Simulation summary

monoclinic Cu2Mn2TeO6 in C2/m, no. 12 / PBEsol+DMFT (remark: not the ground state) / maximum long-time d-shell magnetic moment in the paramagnetic phase: 3.913 μ_B / max. instantaneous d moment: 3.983 μ_B
cubic RuAgP in F-43m, no. 216 / PET-OMat-S (machine-learned potential) / longitudinal sound speed in the polycrystalline material: 4.892 km/s / S-wave velocity of the polycrystalline material: 2.113 km/s / Debye temperature (elastic): 283.8 K
TiNb5NiPt in Pmm2, -0.75% biaxial strain in the (100) plane / DFT-HSE06 / V/N: 16.2 Å^3/atom
tetragonal AgAl2S4 in P-42m, no. 111, biaxial ε_∥ = +1%, (001) plane / DFT-PBEsol / average DOS within approximately ±0.2 eV of the Fermi level: 0.593 states/eV per atom / energy difference ΔE with respect to the unstrained lattice: 1.218 meV per atom / mean biaxial stress (tension positive): 0.815 GPa
spinel CdAl2O4 in Fd-3m, no. 227, at p = 4 GPa / DFT (LDA) (remark: doubtful) / hole conductivity effective mass (directional harmonic mean): 0.722 m_e
orthorhombic Cs2PtAs2 in Cmcm, no. 63 / LC-ωPBE / calculated bandgap energy: 5.84 eV
trigonal Cd2SnS2Te in P3m1, no. 156 / DFT (LDA) / average DOS within approximately ±0.2 eV of the Fermi level: 0.123 states/eV per atom
rhombohedral Zn3Hg2STe4 in R3m, no. 160 / DFT-PBEsol / V/N: 28.7 Å^3/atom
WHf3S4Se4 in Cc / DFT-r2SCAN / average DOS within approximately ±0.4 eV of the Fermi level: 0.436 states/eV per atom / energy relative to the ordered R3m structure: 9.789 meV per atom
hexagonal Y2Cu2Se in P-6m2, no. 187 / DFT-HSE06 / V/N: 21.6 Å^3/atom
tetragonal SrPO3 in I4/mmm, no. 139 / DFT-HSE06 / calculated bandgap energy: 2.15 eV
tetragonal Ca2MgZnN in P4/mmm, no. 123 / optB86b-vdW / V/N: 20.3 Å^3/atom
trigonal TiMn2Se6 in P-3m1, no. 164 / rev-vdW-DF2 / magnetic moment: 0.61 μB per atom
triclinic InBrI2 in P-1, no. 2, at p = 4 GPa / rev-vdW-DF2 / V/N: 31.7 Å^3/atom
monoclinic CuPd4Se in C2/m, no. 12 / DFT-HSE06 / average DOS within approximately ±0.2 eV of the Fermi level: 0.380 states/eV per atom
rhombohedral SrAlB2O6 in R-3, no. 148 / DFT-r2SCAN / average DOS within approximately ±0.2 eV of the Fermi level: 0.755 states/eV per atom
Ti4TaC5 in I4/m / PET-OMAD-S (machine-learned potential) / Hill shear modulus: 169.8 GPa / Young's modulus E in the Hill approximation: 417.8 GPa / elastic stiffness constant C11: 523.9 GPa / elastic stiffness constant C12: 139.1 GPa / elastic stiffness constant C13: 108.5 GPa / elastic stiffness constant C33: 563.8 GPa
monoclinic C2H8FN4O4P in Cc, no. 9 / r2SCAN+rVV10 (remark: doubtful) / electron effective mass m*: 3.34 m_e
rhombohedral Na2SrBe2F8 in R-3m, no. 166, +1.2% shear, axes [11-20] and [1-100] / PET-MAD-S 1.6 (machine-learned potential) / energy difference ΔE with respect to the unstrained lattice: -5.117 meV per atom / shear stress σ_s: 0.211 GPa
tetragonal PbTa7O9 in P4/mmm, no. 123 / MACE-MPA-0 (machine-learned potential) (remark: without LO-TO splitting) / highest phonon wavenumber at q = 0 (without LO–TO splitting): 430 1/cm
cubic CoNi in Pm-3m, no. 221 / DFT-PBEsol / average DOS within approximately ±0.2 eV of the Fermi level: 1.746 states/eV per atom / ⟨v_F⟩: 2.073 10⁵ m/s / spin polarization near the Fermi level: -84.04 % / maximum local spin moment: 1.693 μ_B / total-energy difference E − E_P4/nmm: 175.1 meV per atom [expt.: CoNi (Fm-3m): ordered moment 1.8 μB (for Co, neutron diffraction)]
tetragonal ZrFeCoSi in P4222, no. 93 / PET-OMat-S (machine-learned potential) (remark: without LO-TO splitting) / highest phonon wavenumber at q = 0 (without LO–TO splitting): 333 1/cm
hexagonal ZrCu2Pb in P63/mmc, no. 194 / DFT (LDA) / average DOS within approximately ±0.2 eV of the Fermi level: 0.288 states/eV per atom
tetragonal AuCu5P in P4/mmm, no. 123 / PET-OMat-S (machine-learned potential) / Hill shear modulus: 31.90 GPa / Young's modulus E in the Hill approximation: 88.25 GPa / elastic stiffness constant C11: 166.1 GPa / elastic stiffness constant C12: 97.78 GPa / elastic stiffness constant C13: 110.9 GPa / elastic stiffness constant C33: 162.0 GPa
rhombohedral Sr8TiRuO12 in R-3, no. 148 / MACE-MPA-0 (machine-learned potential) / bulk modulus B_0: 94 GPa
BaYFe4P4 in P4/mmm, at 3 GPa / DFT-HSE06 / bulk modulus B_0: 138 GPa
La2CoCrO6 in R-3 / PBE+U / calculated gap between occupied and unoccupied bands at the sampled k-points (may overestimate the band gap, reported as 0 below 0.1 eV): 1.66 eV
monoclinic Co2SiGe in Cm, no. 8, +1.6% strain along [001], no Poisson relaxation / DFT-PBEsol / average DOS within approximately ±0.2 eV of the Fermi level: 0.544 states/eV per atom / energy difference ΔE with respect to the unstrained lattice: 3.429 meV per atom / uniaxial stress (tension positive): 5.633 GPa
cubic NiGe in P213, no. 198 / DFT-r2SCAN / length of lattice vector a: 4.671 Å / crystal density: 8.561 g/cc / avg. NN distance r_NN: 2.428 Å / shortest bond length from Ni to its first coordination sphere: 2.428 Å / first-shell Ni bond distance (max.): 2.869 Å
MgCN2 in R-3m, -1.5% biaxial strain in the (11-20) plane / SCAN+rVV10 / hole conductivity effective mass (directional harmonic mean): 1.180 m_e
monoclinic Al5InNP3As2 in Pm, no. 6 / SOGGA11 / lowest zone-center optical phonon frequency (negative if imaginary): 48.34 1/cm
trigonal Hf2Ni4ZnGa in P-3m1, no. 164 / LAK (remark: doubtful: it includes the strain energy of another functional's geometry) / formation enthalpy: -0.42 eV atom⁻¹